First-principles data

Formula, Symmetry, Case, Theory, Remark, Result
Au3Ag2, C2/m, +2.4% biaxial strain in the (001) plane, DFT-HSE06, doubtful, E_strain 6.533 meV/atom
monoclinic PbGe2Te3, No. 8, -2% isotropic strain within the (001) plane, DFT-PBEsol, -, "E_strain 3.152 meV/atom; average in-plane normal stress (+ tensile, − compressive) -0.926 GPa"
rhombohedral In2Ga3P3As2, No. 160, +1% isotropic strain within the (11-20) plane, DFT-PBEsol, -, "E_strain 2.074 meV/atom; average in-plane normal stress (+ tensile, − compressive) 1.399 GPa"
rhombohedral InAlN2, No. 160, -1.5% isotropic strain within the (10-10) plane, DFT-PBEsol, -, "E_strain 5.987 meV/atom; average in-plane normal stress (+ tensile, − compressive) -4.813 GPa"